First-principles data

* Cs3RbPt2Cl12 (P-4m2, No. 115): r²SCAN (remark: doubtful) electron band mass 0.88 m0
* TiSiC2 (P3m1, No. 156), -2.4% strain along [11-20], no Poisson relaxation: PBEsol electron band mass 0.94 m0